Simulation summary

Compound, System, Functional, Remark, Result
2×1-reconstructed Si(100) surface with each dimer atom capped by a single hydrogen atom, "reaction Si-H* + TaCl5 → Si-TaCl4* + HCl (ligand exchange on a hydrogen-ended surface), 1.18 nm² cell", HSE06-D3(BJ)//r2SCAN+rVV10 with a ωB97M-V cluster correction, not checked against measurements, energy barrier relative to the adsorbed reactants 1.43 eV; ΔETS (vs. separated reactants) 0.49 eV; reverse energy barrier from the product state before desorption 0.36 eV; effective barrier with desorption included (largest climb from any state to a later one along the reaction path) 1.43 eV
amorphous Si44N62H26 (a model of SiN:H at 20 at.% H concentration), "reaction Si-N + H2S → Si-SH + H-N of one molecule with one Si-N bond, at one 1.79 Å bond picked for a low transition state, for a low product and as typical, with the attacked Si bonded to 1 H and 3 N, and the leaving N to 1 H and 2 Si at angles of 109° and 136° to the bond", r2SCAN on r2SCAN+rVV10 geometries, "barely checked against measurements; the glass is a bond-switching model; probably about 0.2 eV too low, to judge by coupled cluster on molecules", activation energy relative to the molecule's lowest-energy state next to the bond 0.18 eV
"Si0.5Ge0.5(100) surface with OH on the Si atom and H on the Ge atom of every dimer, on alternating sides of the dimer row", "etch step (*Ge)2(*GeH)Si(OH) + HF(g) + H2O(g) → (*Ge)2(*GeH)SiF + H2O(g) + H2O(g) (HF replacing OH, with H2O as the proton's relay), at the Si that starts bonded to O at 1.66, Ge at 2.39, Ge at 2.39 and Ge at 2.46 Å, whose 1.66 Å bond breaks, 1.22 nm² cell", rev-vdW-DF2//r2SCAN+rVV10, r2SCAN+rVV10 missed its lab check on barriers; one random arrangement of the alloy; the saddle covers only part of the step, "activation barrier relative to the adsorbed reactants 0.47 eV; ΔETS vs. isolated reactants -0.75 eV; backward activation energy Ea,b (adsorbed products as reference) 0.37 eV; effective barrier (largest energy rise from an earlier to a later state along the pathway, including desorption) 0.86 eV"
hydroxylated α-quartz SiO2(0001) with 9.7 geminal silanols per nm², "etch step (*O)SiF3 + HF(g) + H2O(g) → *OH + H2O(g) + SiF4(g) (HF breaking the last Si-O back bond, with H2O as the proton's relay; once the site has reacted with 1 HF), 1.44 nm² cell", rev-vdW-DF2//r2SCAN+rVV10, r2SCAN+rVV10 missed its lab check on barriers; a higher saddle may lie on the way, "forward activation barrier from an intermediate state 1.22 eV; ΔETS (relative to the separated reactants) -0.18 eV; backward barrier from an intermediate 1.06 eV; overall activation energy with desorption included, taken as the largest climb from any state to a later one 1.22 eV"
beta-Si3N4 (0001) with 6.0 OH and 6.0 NH groups per nm², "reaction N-H* + butanal → N-(butanal·H)*, 1.50 nm² cell", HSE06-D3(BJ)//r2SCAN+rVV10, r2SCAN+rVV10 missed its lab check on barriers; a lower path may exist; the slab has a lower form, activation energy from the adsorbed state 2.34 eV; saddle-point energy relative to the isolated reactants 1.59 eV
bare Ru(0001) slab, "reaction thiophene → C4H3S* + H* (by C-H scission), 1.01 nm² cell", RPBE//r2SCAN+rVV10, r2SCAN+rVV10 missed its lab check on barriers, activation energy from the adsorbed state 0.90 eV; saddle-point energy relative to the isolated reactants -0.14 eV
OH-terminated amorphous HfO2 (6.7 OH nm⁻²), "reaction [C4H9S]* + Hf(OtBu)4 → OtBu* + [C4H9S]Hf(OtBu)3 (Hf(OtBu)4 = tetrakis(tert-butoxo)hafnium) at a full inhibitor layer of butanethiol (bound by BuSH + OH* → C4H9S* + H2O; 3.3 per nm²), 1.19 nm² cell", ωB97M-V//r2SCAN+rVV10, "not checked against measurements; crowded by its periodic images; from a constrained structure, not a true saddle; one patch of a glass that a learned potential made", activation energy from the adsorbed state 1.64 eV